DFT results

Within HISS, near-interface N_O plus F in an a-SiO₂/a-InGaZnO₄ stack (d_int = 1.3 Å (in a-InGaZnO₄, from interface #1)) (remark: one site in one model; a metastable level in HSE06; the glass itself may hold the carrier; its depth differs with its charge; the same calculation in HSE06 missed its lab check) is found to have a defect level (-1/-2) above EV of a-InGaZnO₄ of 3.07 eV.